[HSE06 hybrid DFT] Mg2SnZnO4 (Pm): formation energy per atom = -1.90 eV atom⁻¹
[HSE06 hybrid DFT] Ba3Sc2TaO9 (P-3m1), neutral Ta interstitial, 30-site supercell, all Δμ = 0 relative to the elemental phases (remark: doubtful: it includes the strain energy of another functional's geometry): ΔEf = -0.18 eV
[DFT (PBEsol)] CaZnHf2N4 (Cmcm), Sc substituting for Ca, 1 in 4: calculated widest DOS gap near the Fermi level EF = 0.526 eV, calculated electronic gap between occupied and empty levels = 0.000 eV
[DFT (PBEsol)] SrRu2BGe2 (P4/mmm), neutral Sr vacancy, 24-site supercell, all Δμ = 0 relative to the elemental phases: ΔEf = 2.56 eV
[HLE17] Bi4Ge3O12 (I-43d), Mg on the Ge site, 1/6 substitution: total spin moment per cell = 1.998 Bohr magnetons, maximum site-projected spin moment = 0.157 Bohr magnetons
[EAM (force field)] CoCu8 (I4/mmm): Voigt–Reuss–Hill shear modulus = 50.91 GPa, Young's modulus E in the Hill approximation = 135.6 GPa, second-order elastic constant C11 = 222.6 GPa, second-order elastic constant C12 = 63.11 GPa, second-order elastic constant C13 = 116.8 GPa, second-order elastic constant C33 = 169.0 GPa
[optPBE-vdW] (11-20) ordered In0.75Ga0.25N surface (R-3m), film thickness 4.8 Å (remark: doubtful): electron work function = 4.79 eV
[DFT (PBEsol)] TlMnAsI6 (P312), (11-20) surface, 7.3 Å film: E_surf = 0.06 J/m^2
[SevenNet-l3i5 (machine-learned potential)] ScZn2 (P63/mmc), Mg on the Zn site (6-fold site), 1/24 substitution: energy of substitution = 0.55 eV
[HSE06 hybrid DFT] HfTiPd2Ge4 (P4mm): average volume per atom = 16.3 Å³ per atom
[HSE06 hybrid DFT] Ru2CuO6 (P42/mnm), neutral Cu vacancy, 36-atom supercell (remark: doubtful: the run may have ended in a false, metastable or unconverged electronic or spin state): DOS near EF (about ±0.4 eV) = 0.350 states/eV per atom
[r2SCAN+rVV10] (100) ordered AlAs0.2Sb0.8 surface (Imm2), film thickness 6.4 Å (remark: doubtful: it includes the strain energy of another functional's geometry): E_surf = 0.81 J/m^2